Computed values

## CHOH(ad) on an Ir(211) slab preloaded with 1.6 C5H4Et groups per nm², lateral cell area: 1.82 nm²
optB88-vdW//rev-vdW-DF2 results
remark: the same calculation in rev-vdW-DF2 missed its lab check on clean surfaces; the clean surface's cell may differ in width
ΔE_ads relative to the clean surface (positive = weaker adsorption): -0.05 eV

## amorphous 5:1:6 indium-gallium-zinc oxide, H atom (neighbours In at 1.92 Å (which has 4 O), In at 2.16 Å (5 O); nearest O at 2.53 and 2.68 Å) at an O vacancy holding one H (charge 0; as H on metal; the missing O was bonded to 1 In, 1 Ga and 1 Zn; nearest metals Zn at 1.7 Å, Ga at 1.8 Å, In at 2.3 Å, Zn at 3.4 Å and Zn at 3.5 Å)
HSE06 on r2SCAN geometries results
remark: not checked against measurements; a learned potential made the glass; it may ionize in a larger cell; this form is never the stable one in HSE06
isotropic hyperfine constant A_iso of ¹H: 61.3 MHz
principal value of A(¹H) with the smallest magnitude: 58.2 MHz
¹H hyperfine coupling tensor principal component (intermediate in magnitude): 59.2 MHz
principal hyperfine parameter A_ii of ¹H (largest in magnitude): 66.6 MHz

## ferroelectric o-phase (Pca21) Hf0.5Zr0.5O2 (001) layer between two grounded Mo (110) contacts, MFM stack with abrupt interfaces, single-domain ordered-alloy FE of 10 cation layers, BCC molybdenum strained to the FE lattice, P counted from nonpolar cubic fluorite
TASK on r2SCAN+rVV10 geometries results
remark: the same calculation in r2SCAN+rVV10 missed its lab check; includes any change in the interface's bonding
ΔΦ_B for electrons (P away from electrode − P toward electrode): 0.12 eV

## SiO2(101) (α-cristobalite, single SiOH: 4.9 nm⁻²), surface O atom (bonded to Si, and to Mn of the adsorbate; accepting an H bond from O; 0.4 Å below the adsorbate-free surface's top heavy atom) beside the adsorbed product of the step O-H* + MnCp2 → O-Mn(C5H5)* + CpH, adsorption density 0.61 nm⁻²
PBEsol ΔSCF on r2SCAN+rVV10 geometries results
remark: its lab check passed, but had no case like this; the product may have lower forms
binding energy E_b of the oxygen 1s level with respect to the vacuum level of the surface without adsorbates (calibrated to one measured line): 536.31 eV
O 1s core-level shift with respect to the substrate line: -1.63 eV

## hydroxylated α-Al2O3(0001) slab bearing 15.3 bridging OH per square nanometer of surface, band of the antisymmetric Si-C stretch of CH3 bonded to Si (mixed with the Al-O stretch of OH bonded to two Al; rock of CH3 bonded to Si; 2 modes per cell) at the reacting site before the step O-SiMe3* + TiCl4 → O-TiCl3* + SiMe3Cl (earlier: SiMe3(NMe2) binds at O-H and loses NMe2 as HNMe2), A_cell = 1.4 nm²
rev-vdW-DF2 results
remark: not checked against measurements
IR intensity per cell from the dynamic dipole normal to the surface: 7.0 km/mol

## SiC (No. 216), under equibiaxial tensile strain in the (100) plane, relaxed along the normal
r2SCAN meta-GGA results
mean in-plane Cauchy stress at a biaxial strain of 12%: 38.3 GPa
mean in-plane Cauchy stress at a biaxial strain of 14%: 42.4 GPa
mean in-plane Cauchy stress at a biaxial strain of 16%: 45.9 GPa
mean in-plane Cauchy stress at a biaxial strain of 18%: 48.8 GPa
mean in-plane Cauchy stress at a biaxial strain of 20%: 51.0 GPa
mean in-plane Cauchy stress at a biaxial strain of 22%: 52.6 GPa

## amorphous In-Zn oxide (In:Zn = 5:1), In atom (bonded to 5 O; 3.04 Å from the defect) at interstitial H (charge +1; as a hydroxyl; nearest metals In at 2.6 Å, In at 2.7 Å, In at 2.8 Å, In at 2.9 Å and In at 3.0 Å)
r2SCAN meta-GGA results
remark: not checked against measurements; a learned potential made the glass; without the cell's charged background, about 0.2 eV higher per unit of positive charge; with the core hole its sign may differ
In 1s BE shift (initial state only) vs. mean In BE of the defect-free film: -0.15 eV
In 1s binding energy shift in the initial-state approximation, relative to the same atom without the defect: 0.18 eV

## reaction Pt(CH3)3Cp(g) + 8 (CH3)2NNH2(g) → Pt(s) + 8 CH3NCH2(g) + 8 HCN(g) + 15 H2(g)
r2SCAN+rVV10//rev-vdW-DF2 results
remark: this method missed its lab check, putting depositions too far uphill
reaction energy (electronic): 16.33 eV
Gibbs reaction energy at 200 °C, all gases at 1 bar each: -2.65 eV
Gibbs reaction energy at 300 °C, all gases at 1 bar each: -5.74 eV
Gibbs reaction energy at 400 °C, all gases at 1 bar each: -8.88 eV

## bare monoclinic WO3(001), ligand transfer O* + SO2Cl2 → O-SO2Cl* + Cl*, which hands Cl to a top W atom (originally bonded to 5 O), 1.08 nm² cell
transition-state theory on r2SCAN+rVV10 results
remark: not checked against measurements
log10 of the rate in s⁻¹ at which a free site reacts over the barrier with the gas at 1 Torr, 150 °C: -12.9
log10 of the rate in s⁻¹ at which a free site reacts over the barrier with the gas at 1 Torr, 250 °C: -10.3
log10 of the rate in s⁻¹ at which a free site reacts over the barrier with the gas at 1 Torr, 350 °C: -8.6
log10 of the rate constant (s⁻¹) from the adsorbed state at 150 °C: -9.8
log10 of the rate constant (s⁻¹) from the adsorbed state at 250 °C: -5.5
log10 of the rate constant (s⁻¹) from the adsorbed state at 350 °C: -2.7

## Zr at the Σ19 (116)[1-10] symmetric tilt grain boundary in bcc Mo, one solute atom per 0.61 nm²
r2SCAN meta-GGA results
remark: only its sign was checked against measurements
change in ideal work of separation per segregant atom, Rice-Wang thermodynamic model, segregant at its most favourable site on either fracture surface (negative if embrittling): 0.15 eV
solute-induced change in work of separation, with the solute at its most stable site on either fracture surface: 0.04 J/m²

## beta-Ga2O3 (No. 12), Rh atom occupying a Ga lattice site, Ga site type: 6 × O at mean 2.00 Å, spin polarization 2 μB at q = +2 and 1 μB at q = +1
r2SCAN meta-GGA results
remark: one charge would lose its carrier to a band; such energies were too low in their lab check
classical (Franck-Condon) emission energy for radiative electron capture at charge +2: 2.50 eV

## bare (111)-oriented palladium surface, Cl atom (bonded to 3 Pd of the surface; one of 2 alike) of reacted Cl2 (split into 2 × Cl (on Pd)), adsorption density 0.95 nm⁻²
RPBE ΔSCF on r2SCAN+rVV10 geometries results
remark: other products may be lower
Cl 2p3/2 binding energy (referenced to the Fermi level, calibrated to one measured line): 198.12 eV